DFT results

r²SCAN, from the optical spectrum run on SrCd4 in Imma finished: conduction-electron plasma energy = 5.44 eV
the Bethe-Salpeter equation (on r²SCAN's bands) run on GaPO4 in C2221, gap: G0W0 finished: lowest singlet exciton binding energy from the Bethe–Salpeter equation = 1.141 eV, E(first bright exciton) − E(S1) = 706 meV, E(first non-dark singlet) − E(S1) = 523 meV, total oscillator strength of the first bright excitonic transition = 0.97 per nm³, f_osc (first bright exciton, optimal polarization) = 2.9 per nm³, E(S1) − E(T1) = 265.6 meV
HSE06+D3 run on monoclinic K2CN2 in C2/m finished: calculated minimum direct band gap = 4.81 eV, density ρ = 2.28 g/cm3, ΔE vs. competing phases = -200 meV atom⁻¹
r²SCAN+rVV10 run on trigonal Sn2Sb2Te5 in P-3m1 finished: density ρ = 6.39 g/cm3, ΔE vs. competing phases = 1 meV atom⁻¹, E_coh = 2.98 eV/atom
r²SCAN run on KScS2 in R-3m finished: total magnetic moment per atom = 0.00 μ_B/atom
HSE06 run on rhombohedral BiAl(BO3)2 in R-3 finished: calculated bandgap energy = 5.59 eV
r²SCAN+rVV10 run on UO3 in Cmmm finished: formation energy per atom = -3.05 eV/atom; vs observed: UO3 (orthorhombic): formation enthalpy -1223.8 kJ/mol (298 K)
r²SCAN run on tetragonal LaAgSe2 in P-42_1m finished: formation energy per atom = -1.50 eV/atom
an independent-particle absorption spectrum (r²SCAN, shifted to HSE06's gap) run on monoclinic BaTeO3 in P2_1/m finished: photon energy at α = 1 × 10⁴ cm⁻¹ = 3.90 eV, ε∞ (IPA) = 3.77, V-number = 24.0, polarization anisotropy of the absorption onset = 0.77 eV, linear absorption coefficient at a wavelength of 240 nm = 29.78 per μm, calculated absorption onset offset E_onset − Eg = 0.01 eV
r²SCAN run on orthorhombic Fe3Mo2S3 in Imm2 finished: density ρ = 6.48 g/cm3, ΔE vs. competing phases = 560 meV atom⁻¹, E_coh = 4.25 eV/atom, D(EF) = 0.36 per eV per atom
HSE06 run on Nd2Ti2O5Se2 in I4/mmm (remark: 4f moments left out) finished: total magnetic moment per atom = 0.00 μ_B/atom
r²SCAN+rVV10 run on orthorhombic YTeI in Pmmn finished: volume per atom = 38.0 Å³/atom
r²SCAN+D4 run on monoclinic RhPS4 in C2/m (remark: without LO-TO splitting) finished: top zone-centre optical mode = 602 1/cm
r²SCAN, of the electrons alone, at long wavelengths run on SrPbO2 in C2/c finished: n = 2.318, n_max − n_min = 0.074
r²SCAN+rVV10 run on alpha-Tl2TeO3 finished: formation energy per atom = -1.02 eV/atom
r²SCAN, for one domain at 0 K run on rhombohedral PbHfO3 in R3c finished: absolute value of the piezoelectric charge constant d33 along the c axis = 26.2 pC/N
r²SCAN+rVV10 run on half-Heusler NaMgP finished: density ρ = 2.07 g/cm3, ΔE vs. competing phases = 91 meV atom⁻¹, E_coh = 2.83 eV/atom
r²SCAN run on cubic AcIn3 in Pm-3m finished: density ρ = 8.03 g/cm3, ΔE vs. competing phases = 72 meV atom⁻¹, E_coh = 3.17 eV/atom, D(EF) = 0.56 per eV per atom
r²SCAN run on tetragonal Rb2Br3ClF2 in P4/nmm finished: total magnetic moment per atom = 0.00 μ_B/atom
r²SCAN run on CsLa2CuTeSe3 in Cmcm finished: volume per atom = 32.2 Å³/atom
r²SCAN run on orthorhombic BaSnH in Cmcm finished: Drude plasma frequency calculated with r2SCAN = 3.07 eV, r2SCAN square-wire resistivity ρ (w = 8 nm, T = 300 K) = 46.6 uOhm cm, phonon contribution to the resistivity at 77 K (Ziman formula, r2SCAN meta-GGA) = 14.89 uOhm cm, temperature coefficient of resistivity (TCR) due to electron-phonon scattering at 300 K = 0.35 % per K, Drude relaxation time at 300 K (r2SCAN) = 7.9 fs, ρ_max/ρ_min over crystal directions in r2SCAN = 5.16
r²SCAN+rVV10 run on triclinic NaLi2(CN2)(N3) in P-1 finished: formation energy per atom = -0.47 eV/atom
HSE06 run on orthorhombic TlAgSe in Pnma finished: calculated minimum direct band gap = 1.15 eV, density ρ = 8.63 g/cm3, ΔE vs. competing phases = 10 meV atom⁻¹; vs observed: density 8.93 g/cm³ (TiNiSi type, X-ray diffraction)
r²SCAN, of the electrons alone run on monoclinic AsSeI in P2_1/c finished: n_max − n_min = 0.908, n = 2.960
PBEsol run on rhombohedral La2GeSiSe in R3m finished: bulk resistivity at room temperature = 38.4 uOhm cm
HSE06 run on monoclinic AlCl3 in C2/m finished: calculated minimum direct band gap = 6.68 eV
vdW-DF3-opt2 run on Hg2NbF6 in C2/m, no spin finished: formation energy per atom = -2.47 eV/atom
r²SCAN+rVV10 run on BaYCuSe3 in Cmcm finished: density ρ = 5.73 g/cm3, ΔE vs. competing phases = -60 meV atom⁻¹, E_coh = 4.99 eV/atom
r²SCAN run on RbLaTi2O6 in Amm2 finished: density ρ = 5.62 g/cm3, ΔE vs. competing phases = 10 meV atom⁻¹, E_coh = 6.41 eV/atom
r²SCAN+D4 run on orthorhombic Ag2BiSbS4 in Imma finished: formation energy per atom = -0.27 eV/atom
HSE06 run on hexagonal ZrIBr in P-6m2 finished: calculated bandgap energy = 0.81 eV
HSE06 run on orthorhombic K2AuBi in Cmcm finished: calculated bandgap energy = 1.45 eV